First-principles data

Formula & Space group & Case & Method & Remark & Result \\
\hline
reaction CpNi(C3H5)(g) + SiH(CH$_3$)$_3$(g) → CpNiH(g) + Si(CH$_2$CHCH$_2$)(CH$_3$)$_3$(g) & - & - & transition-state theory with Eckart tunneling on PBE0-D3(BJ)//ωB97X-D3(BJ) & not checked against measurements; part of the path wasn't followed, so the barrier may be higher; needs a change of spin, so may be far slower & log10 of the rate constant in cm³ molecule⁻¹ s⁻¹ (100 °C, singlet path, high-pressure limit) -30.4; log10 of the rate constant in cm³ molecule⁻¹ s⁻¹ (200 °C, singlet path, high-pressure limit) -27.2; log10 of the rate constant in cm³ molecule⁻¹ s⁻¹ (300 °C, singlet path, high-pressure limit) -25.0; log10 of the rate constant in cm³ molecule⁻¹ s⁻¹ (400 °C, singlet path, high-pressure limit) -23.5 \\
fluorinated ($\bar{1}$11) facet of m-HfO$_2$ (θ_F = 18.3 nm⁻²) & - & surface F atom (bonded to Hf, and to Ta of the adsorbate; 0.1 Å above the adsorbate-free surface's top heavy atom) beside intact adsorbed TaCl5, coverage 0.76 per nm² & r2SCAN ΔSCF on r2SCAN+rVV10 geometries & its lab check passed, but had no case like this; the surface is metastable, as it has a lower form; partly dissociated, with a bond stretched by over 18%; a bond of the surface opens & core-level F 1s binding energy (from the vacuum level of the adsorbate-free surface, calibrated to one measured line) 692.96 eV \\
additional silver atom in the amorphous Al$_2$O$_3$ matrix & - & charge -1, Fermi level at mid-gap, mean over cells' lowest sites & PBEsol on r2SCAN geometries & not checked against measurements; a learned potential made the glass; the glass settled further in some cells & solution energy (against bulk Ag) 3.41 eV; solution energy (against a free Ag atom) 0.32 eV \\
ligand dissociation Ir(C$_2$H$_4$)$_2$(acac)* → acac* + Ir(C$_2$H$_4$)$_2$* on the (100) facet of Ir & - & acac: acetylacetonate & rev-vdW-DF2 & this method missed its lab check; it probably has a faster way to split; DFT didn't follow the whole path & activation barrier from the adsorbed reactant 0.28 eV; energy of the transition state relative to the gas-phase reactant -3.31 eV \\
unsupported 8-cation-layer Hf$_{0.5}$Zr$_{0.5}$O$_2$ (011) slab cleaved from the monoclinic P21/c phase & - & Hf and Zr in alternate planes, with 1 HCl taken up on each face per 38 Å² cell & r2SCAN+rVV10 & not checked against measurements; sensitive to the arrangement of H; the k-mesh can miss a band edge & electron affinity (from the bulk band edge, face with the higher vacuum level) 3.77 eV; electron affinity (from the bulk band edge, face with the lower vacuum level) 3.67 eV \\
β-Si$_3$N$_4$(0001) with 6.0 × 10¹⁴ NH$_2$/cm² and 6.0 × 10¹⁴ NH/cm² & - & etch step (*N)2(*NH)Si(OCH3) + H2O(g) → (*N)2(*NH)Si(OH) + CH3OH(g) (H2O replacing OCH3), 1.50 nm² cell & r2SCAN+rVV10 & charges from the smooth valence density & Bader charge of the reacting Si atom at the transition state 3.06 e; Bader charge of the reacting H atom at the transition state 0.65 e \\
Si & P6$_3$/mmc & (0001) facet, hexagonal-diamond structure, 19.0 Å slab, cut between atomic planes 2.37 Å apart, reconstructed in a cell of 3.83 × 6.63 Å, for the Si atom 1.30 Å below the outermost atom & r²SCAN & may depend on the slab's thickness & Bader charge 0.00 e; shortest Si-Si distance 2.312 Å \\
a-GaZnO (Ga:Zn = 2:1) & - & O atom (bonded to 1 Ga and 2 Zn; 2.46 Å from the defect) at an O vacancy holding two H (charge +2; as one H on metal and a hydroxyl; the missing O was bonded to 2 Ga and 1 Zn; nearest metals Ga at 1.8 Å, Ga at 1.9 Å, Zn at 3.2 Å, Ga at 3.4 Å and Ga at 3.5 Å) & r²SCAN & such values missed their lab check; a learned potential made the glass & quadrupole coupling C_Q of ¹⁷O 4.73 MHz; field-gradient asymmetry η 0.21 \\